BEEF-vdW run on TaMoN (P4/nmm, tetragonal) finished: elastic stiffness constant C33 = 486.3 GPa, elastic stiffness constant C44 = 141.8 GPa, VRH Poisson's ratio = 0.262, longitudinal sound velocity vl (polycrystalline) = 6.376 km/s, transverse wave speed cT in a polycrystalline solid = 3.624 km/s, Debye temperature (elastic) = 516.0 K
r2SCAN meta-GGA run on CsAcSe₂ (P6₃/mmc, hexagonal), in the unit cell of CsAcTe₂ finished: elastic stiffness constant C33 = 24.77 GPa, elastic stiffness constant C44 = 4.91 GPa, VRH Poisson's ratio = 0.181, longitudinal sound velocity vl (polycrystalline) = 2.313 km/s, transverse wave speed cT in a polycrystalline solid = 1.444 km/s, Debye temperature (elastic) = 131.6 K
DFT (PBEsol) run on hexagonal diamond Sn finished: elastic stiffness constant C33 = 88.25 GPa, elastic stiffness constant C44 = 18.53 GPa, VRH Poisson's ratio = 0.272, Vickers hardness (empirical model) = 3.436 GPa, longitudinal sound velocity vl (polycrystalline) = 3.583 km/s, transverse wave speed cT in a polycrystalline solid = 2.005 km/s [experiment: Sn (I41/amd): Vickers hardness = 7 kgf/mm² (microhardness), transverse speed of sound = 1.67 km/s (293 K, isotropic solid); Sn (beta (white tin), I41/amd): Poisson's ratio = 0.33; Sn (white, I41/amd): longitudinal speed of sound = 3.3 km/s (298 K)]
DFT (PBEsol) run on Ca₂Ag₃Ga (R3̄m, rhombohedral) finished: elastic stiffness constant C33 = 104.0 GPa, elastic stiffness constant C44 = 21.22 GPa, VRH Poisson's ratio = 0.314, longitudinal sound velocity vl (polycrystalline) = 4.007 km/s, transverse wave speed cT in a polycrystalline solid = 2.087 km/s, Debye temperature (elastic) = 253.0 K
r2SCAN meta-GGA run on YInOSe₂ (P4/nmm, tetragonal) finished: elastic stiffness constant C33 = 123.2 GPa, elastic stiffness constant C44 = 23.44 GPa, VRH Poisson's ratio = 0.302, longitudinal sound velocity vl (polycrystalline) = 4.597 km/s, transverse wave speed cT in a polycrystalline solid = 2.446 km/s, Debye temperature (elastic) = 293.8 K
r2SCAN meta-GGA run on Ba₃W₂O₉ (R3̄m, rhombohedral) finished: elastic stiffness constant C33 = 168.0 GPa, elastic stiffness constant C44 = 51.65 GPa, VRH Poisson's ratio = 0.266, longitudinal sound velocity vl (polycrystalline) = 5.005 km/s, transverse wave speed cT in a polycrystalline solid = 2.828 km/s, Debye temperature (elastic) = 386.2 K
HSE06 hybrid DFT run on LaKSeTe (R3m, rhombohedral), in the unit cell of LaTlSeTe finished: elastic stiffness constant C33 = 44.54 GPa, elastic stiffness constant C44 = 18.13 GPa, VRH Poisson's ratio = 0.252, longitudinal sound velocity vl (polycrystalline) = 3.502 km/s, transverse wave speed cT in a polycrystalline solid = 2.016 km/s, Debye temperature (elastic) = 203.1 K
HSE06 hybrid DFT run on La₂Rh₃Al (R3̄m, rhombohedral) finished: elastic stiffness constant C33 = 243.4 GPa, elastic stiffness constant C44 = 23.67 GPa, VRH Poisson's ratio = 0.331, longitudinal sound velocity vl (polycrystalline) = 4.415 km/s, transverse wave speed cT in a polycrystalline solid = 2.217 km/s, Debye temperature (elastic) = 277.1 K
DFT (PBEsol) run on ordered Cd₀.₂₅Zn₀.₇₅Se (P4̄m2, tetragonal) finished: elastic stiffness constant C33 = 83.73 GPa, elastic stiffness constant C44 = 32.73 GPa, VRH Poisson's ratio = 0.327, longitudinal sound velocity vl (polycrystalline) = 4.158 km/s, transverse wave speed cT in a polycrystalline solid = 2.109 km/s, Debye temperature (elastic) = 244.8 K
DFT (PBEsol) run on Pt5PbGe (P4/mmm) finished: elastic stiffness constant C33 = 276.8 GPa, elastic stiffness constant C44 = 62.19 GPa, VRH Poisson's ratio = 0.358, longitudinal sound velocity vl (polycrystalline) = 4.022 km/s, transverse wave speed cT in a polycrystalline solid = 1.893 km/s, Debye temperature (elastic) = 248.6 K
DFT (PBEsol) run on RbRhS₂ (R3̄m, rhombohedral) finished: elastic stiffness constant C33 = 93.22 GPa, elastic stiffness constant C44 = 37.95 GPa, VRH Poisson's ratio = 0.270, longitudinal sound velocity vl (polycrystalline) = 4.925 km/s, transverse wave speed cT in a polycrystalline solid = 2.763 km/s, Debye temperature (elastic) = 335.1 K
DFT (PBEsol) run on Sc₄Ag₂ZnAl (R3̄m, rhombohedral) finished: elastic stiffness constant C33 = 170.4 GPa, elastic stiffness constant C44 = 30.81 GPa, VRH Poisson's ratio = 0.325, longitudinal sound velocity vl (polycrystalline) = 5.013 km/s, transverse wave speed cT in a polycrystalline solid = 2.551 km/s, Debye temperature (elastic) = 318.6 K